Calculated properties

With LDA, we obtain for PdMg₅ (space group P4/mmm, No. 123) a heat of formation of -0.2 eV per atom.
Calculations on RuHfBr₆ (space group P3̄1m, No. 162) with rVV10 yield a heat of formation of -1.2 eV per atom.
Calculations on ordered Na₀.₈K₀.₂H (space group R3̄m, No. 166) with r2SCAN+SOC yield a heat of formation of -0.3 eV per atom.
Calculations on NaClF₆ (space group R3̄, No. 148) with PBEsol+D3(BJ) yield a heat of formation of -1.2 eV per atom.
With OFR2, we obtain for Cu₈Ni₃Co (space group P3̄m1, No. 164) (remark: doubtful: it includes the strain energy of another functional's geometry) a heat of formation of 0.0 eV per atom.
With HSE06, we obtain for cubic titanium disulphide (space group Fd3̄m, No. 227) a heat of formation of -1.4 eV per atom. In experiments on TiS2 (P-3m1), the formation enthalpy is -1.385 eV/atom (298.15 K).
Calculations on PtHf₂Si₂ (space group Immm, No. 71) with r2SCAN yield a heat of formation of -1.0 eV per atom.
With PET-MAD-S 1.6+D3(BJ) (machine-learned potential), we obtain for Mg₃Cd₄Se₂Te₅ (space group R3m, No. 160) a heat of formation of -0.8 eV per atom.
With rev-vdW-DF2, we obtain for SnAgRh₂ (space group Fm3̄m, No. 225) a heat of formation of -0.1 eV per atom.
With vdW-DF3-opt1, we obtain for MgZn3S2Te2 (space group R3m) a heat of formation of -0.7 eV per atom.
With BEEF-vdW, we obtain for Rh₃P₂ (space group P4̄m2, No. 115) a heat of formation of -0.7 eV per atom.
Calculations on TlVF₃ (space group Pm3̄m, No. 221) with r2SCAN yield a heat of formation of -2.6 eV per atom.
Calculations on YPO₂F₂ (space group P4̄m2, No. 115) with SevenNet-0 (machine-learned potential) yield a heat of formation of -2.3 eV per atom.
Calculations on Al₃In₄N₇ (space group R3m, No. 160) with PBEsol (remark: doubtful: two programs disagree under PBEsol) yield a heat of formation of -0.5 eV per atom.
With PET-OMat-S (machine-learned potential), we obtain for Ga₅N₃Sb₂ (space group R3m, No. 160) a heat of formation of -0.2 eV per atom.
Calculations on BaSr2InO (space group P4/mmm) with HSE06 yield a heat of formation of -1.3 eV per atom.
With MACE-MPA-0 (machine-learned potential), we obtain for AgLaSi (space group I4̄m2, No. 119) a heat of formation of -0.5 eV per atom.
With r2SCAN+D3(BJ)-ATM, we obtain for CaLi₂Br₄ (space group C2/m, No. 12) a heat of formation of -2.1 eV per atom.
Calculations on GaAsTe₂ (space group R3̄m, No. 166) with AM05 yield a heat of formation of -0.1 eV per atom.
Calculations on BiCaO₂Cl (space group Cmcm, No. 63) with LDA yield a heat of formation of -2.3 eV per atom.
With r2SCAN, we obtain for NiTiGe (space group P6̄2m, No. 189) a heat of formation of -0.7 eV per atom.
Calculations on AgCuC2 (space group C2/m) with AM05 (remark: doubtful: it includes the strain energy of another functional's geometry) yield a heat of formation of 1.8 eV per atom.
With SOGGA11, we obtain for PtErP (space group F4̄3m, No. 216) a heat of formation of -1.0 eV per atom.
With r2SCAN+rVV10, we obtain for GaZn₂Au₆Hf₃ (space group Immm, No. 71) (remark: doubtful: it includes the strain energy of another functional's geometry) a heat of formation of -0.5 eV per atom.